First-principles data

- Si, substitutional Te atom (Te(Si)), net spin 1 μB at charge +1 and 0 μB at charge 0: r2SCAN (remark: such values missed their lab check) emission width at 0 K (electron capture at charge +1) 0.05 eV, emission width at 0 K (hole capture at charge 0) 0.05 eV
- gaseous SiF3CH3, 10 Pa in 100 Pa of N2: unimolecular rate theory on PBE0-D3(BJ) (remark: the same calculation in ωB97M-V missed its lab check on main-group rates) log10 of an upper bound on the total one-step unimolecular decomposition rate in s⁻¹ (100 °C) -39.4, log10 of an upper bound on the total one-step unimolecular decomposition rate in s⁻¹ (200 °C) -27.2, log10 of an upper bound on the total one-step unimolecular decomposition rate in s⁻¹ (300 °C) -19.2, log10 of an upper bound on the total one-step unimolecular decomposition rate in s⁻¹ (400 °C) -13.7